Calculated properties

With PBEsol+DMFT, we obtain for Ir3Fe3Pt (Cmcm) a largest lasting magnetic moment of any d shell in the paramagnetic regime of 2.215 μB and a max. instantaneous d moment of 2.607 μB.
Calculations on HfAlCN (P3m1) with MACE-MPA-0 (machine-learned potential) yield a lowest Γ-point phonon frequency excluding acoustic modes (imaginary reported as negative) of -153.1 cm⁻¹.
Calculations on the Y-Co-Sn compound Y3Co3Sn (#63) with r2SCAN yield a ΔHf of -0.29 eV/atom.
With SevenNet-l3i5 (machine-learned potential), we obtain for niobium lead arsenide (NbPbAs) (#129) a c11 of 133.3 GPa, a c12 of 134.7 GPa, a c13 of 78.55 GPa, a c33 of 210.7 GPa and a c44 of -15.17 GPa.
Calculations on tantalum ruthenium nitride (Ta2RuN3) (#174) with PET-OMat-S (machine-learned potential) yield a lowest Γ-point phonon frequency excluding acoustic modes (imaginary reported as negative) of -127.1 cm⁻¹.
Calculations on the Cu-Sn compound Cu3Sn (#194) with r2SCAN yield a N(E) within ~0.2 eV of EF of 0.248 states/eV per atom.
With HSE06, we obtain for ytterbium silver mercury germanide (Yb3Ag2HgGe3) (#8) (remark: doubtful: it includes the strain energy of another functional's geometry) a ΔHf of -0.43 eV/atom.
With r²SCAN-L, we obtain for tin rhenium sulfide (SnReS4) (#12) (at 6 GPa) a magnetic moment per atom of 0.00 Bohr magnetons per atom.